BaMg2As2O8 in R-3, Mo-on-As substitution, 1 in 8 by DFT (PBEsol) -> M_tot per cell 0.936 μB
ilmenite-type magnesium metagermanate, Co-on-Mg substitution, 1 in 8 by r2SCAN meta-GGA -> M_tot per cell 3 μB, largest local magnetic moment (spin contribution) 2.608 μB
ordered AlP0.5As0.25Sb0.25 in I-4, neutral missing P atom (site 1 of 2), 40-atom cell by r2SCAN meta-GGA -> M_tot per cell 0.995 μB, largest local magnetic moment (spin contribution) 0.037 μB
GaF3 in Cmcm, neutral F vacancy (site 4 of 4), 24-atom cell by r2SCAN meta-GGA -> M_tot per cell 1 μB, largest local magnetic moment (spin contribution) 0.162 μB
ordered In0.2Al0.8P0.4As0.6 in I-4m2, Cd-on-In substitution, 1 in 5 by DFT (PBEsol) (remark: doubtful) -> M_tot per cell 0.371 μB, largest local magnetic moment (spin contribution) 0.024 μB
FeNiTe, Mn substituting for Fe in a sheet, 1 in 8 by DFT-LDA (remark: doubtful) -> M_tot per cell 24.93 μB
Sr3CaRu2O9 in P21/c, Ba substituting for Sr (site 3 of 3), 1 in 12 by r2SCAN+D3(BJ) (remark: not the ground state) -> M_tot per cell 24 μB, largest local magnetic moment (spin contribution) 1.697 μB
cubic barium stannate, Rh-on-Sn substitution, 1 in 8 by PBEsol+SOC (remark: doubtful) -> M_tot per cell 0.389 μB, largest local magnetic moment (spin contribution) 0.228 μB, largest single-atom μ_orb (magnitude) 0.361 μB
BaLu2O4 in I41/amd, P-on-O substitution, 1 in 16 by r2SCAN+D3(BJ) -> M_tot per cell 1 μB, largest local magnetic moment (spin contribution) 0.582 μB
chalcopyrite CdGeP2 in I-42d, Zr substituting for Cd, 1 in 16 by r2SCAN meta-GGA -> M_tot per cell 2 μB, largest local magnetic moment (spin contribution) 0.728 μB
ordered In0.25Ga0.75N in Pmm2, C-on-N substitution (next to 2 Ga and 2 In), 1 in 16 by r2SCAN+D4 -> M_tot per cell 1 μB, largest local magnetic moment (spin contribution) 0.409 μB
cubic calcium metasilicate perovskite, Sb-on-Ca substitution, 1 in 8 by PBEsol+SOC (remark: doubtful) -> M_tot per cell 0.311 μB, largest local magnetic moment (spin contribution) 0.128 μB, largest single-atom μ_orb (magnitude) 0.235 μB
ordered Cd0.6Hg0.4Se in R3m, Cu-on-Cd substitution (site 3 of 3), 8.33% Cu by r2SCAN meta-GGA (remark: doubtful) -> M_tot per cell 0.487 μB, largest local magnetic moment (spin contribution) 0.153 μB
LiMnO2 (lithium manganese(III) oxide) in Fddd, Mg-on-Li substitution, 1 in 8 by DFT (PBEsol) (remark: doubtful) -> M_tot per cell 0.333 μB, largest local magnetic moment (spin contribution) 3.439 μB
Ba3SrNb2O9 in P-3m1, As-on-O substitution (6-fold site), 1 in 18 by mBEEF (remark: doubtful) -> M_tot per cell 0.376 μB, largest local magnetic moment (spin contribution) 0.134 μB
ordered Mg0.5Cd0.5S0.75Te0.25 in R3m, As-on-Te substitution, 1 in 4 by r2SCAN+D3(BJ) (remark: doubtful: the moment doesn't fit the electron count, so bands are partly filled on this k-mesh) -> M_tot per cell 0.778 μB, largest local magnetic moment (spin contribution) 0.297 μB
HfVSi2O7 in C2, neutral He interstitial, 33-atom cell by r2SCAN meta-GGA -> M_tot per cell 9 μB, largest local magnetic moment (spin contribution) 2.398 μB
In2Al4P5Sb in P3m1, neutral Al self-interstitial, 36-atom cell by BLYP (remark: doubtful) -> M_tot per cell 0.002 μB, largest local magnetic moment (spin contribution) 0.000 μB
cubic barium disilicide, Er-on-Ba substitution, 1 in 8 by DFT (PBEsol) (remark: doubtful) -> M_tot per cell 2.083 μB
Sn2GeS2Se4 in C2/m, Bi-on-Sn substitution, 1 in 6 by r2SCAN+D3(BJ)-ATM (remark: doubtful) -> M_tot per cell 0.001 μB, largest local magnetic moment (spin contribution) 0.000 μB
Sr2MgMoO6 in P-1, P substituting for O (site 1 of 3), 1 in 18 by DFT (PBEsol) -> M_tot per cell 1 μB, largest local magnetic moment (spin contribution) 0.422 μB
Al6P2AsSb3 in P3m1, Sn substituting for Sb (site 1 of 3), 1 in 12 by r2SCAN meta-GGA (remark: doubtful: the moment doesn't fit the electron count, so bands are partly filled on this k-mesh) -> M_tot per cell 0.556 μB, largest local magnetic moment (spin contribution) 0.097 μB
CaAgAsO4 in I-4, K-on-Ca substitution, 1 in 4 by r2SCAN meta-GGA -> M_tot per cell 1 μB, largest local magnetic moment (spin contribution) 0.448 μB
MnFe4B2P in Fmmm, Se-on-P substitution, 1 in 4 by HSE12 -> M_tot per cell 52.7 μB, largest local magnetic moment (spin contribution) 3.181 μB